Computed values

formula  space group  system  functional  remark  calculated electronic band gap [eV]  measured
Na2ZrSe3  C2/m  -  HSE06 hybrid DFT  -  2.12  -
(100) ordered Ga0.5Al0.5As0.5Sb0.5 surface  Pmm2, no. 25  10.5 Å film  HISS  -  1.22  -
ordered PtSe0.5S0.5  P42, no. 77  -  r2SCAN meta-GGA  -  0.29  -
(101) Al3CoRu2 surface  P4/mmm, no. 123  5.6 Å film  HSE06 hybrid DFT  -  0.00  -
ordered Na0.5Li0.5O  Cmcm, no. 63  -  GW (G₀W₀@r2SCAN)  -  5.29  -
(11-20) RhCoF6 surface  R-3, no. 148  5.0 Å film  HISS  -  3.60  -
ordered In0.7Ga0.1Al0.2P0.6As0.4  C2, no. 5  -  M06-2X  -  3.77  -
Sc3Ru2Co  Cmmm  (010) surface, 19.9 Å film  HSE06 hybrid DFT  -  0.00  -
(11-20) PdTi2N surface  R-3m, no. 166  4.4 Å film  HISS  -  0.00  -
Al2Cu8Pt3Co  Pm, no. 6  -  HSE06 hybrid DFT  -  0.00  -
(010) Al2NP surface  Cm, no. 8  5.2 Å film  r2SCAN+D4  -  1.36  -
(11-20) CuLaS2 surface  P3m1, no. 156  6.1 Å film  HSE12  -  2.62  -
ordered Sr0.5Ca0.5LaAgTe3  Pm, no. 6  -  r2SCANh  -  1.57  -
Ga2Y3Ge2  C2/m, no. 12  -  HSE06 hybrid DFT  -  0.00  -
(110) FeCa3N3 surface  Cmcm, no. 63  12.8 Å film  GGA-PBEsol  -  0.00  -
CsBrF  I4/mmm, no. 139  -  HSE06 hybrid DFT  -  4.00  -
(001) beta-AlLiH4 surface  -  7.8 Å film  HSEsol  -  5.30  -
(010) CuSc3 surface  Immm, no. 71  9.5 Å film  HSE06 hybrid DFT  -  0.00  -
Al4GaInAs6  Cm, no. 8  -  M06  -  2.31  -
(100) ordered GaAs0.5Sb0.5 surface  Pmn21, no. 31  8.3 Å film  GGA-PBEsol  -  0.75  bulk GaAs0.5Sb0.5 (alloy, F-43m): band gap = 0.81 eV
Ni2YbAs2  Fmmm, no. 69  -  GAM  4f levels left out  0.00  -
Ni3Pd2Co2  Imm2, no. 44  -  GGA-PBEsol  -  0.00  -
MoSTe  Pmmn, no. 59  freestanding sheet, 1 layer  r2SCAN+D3(BJ)  -  1.28  -
(100) Ag2Cs3Cl3Br2 surface  I4/mmm, no. 139  7.7 Å film  HISS  -  4.05  -